Simulation summary

r2SCAN gives ordered Ba$_{1.5}$Sr$_{0.5}$S$_3$ (Imm2, orthorhombic) (remark: doubtful: the cell and its end members may not have kept one structure) a formation energy referenced to the I41md phases of Ba$_2$S$_3$ and Sr$_2$S$_3$ of 4.276 meV/atom.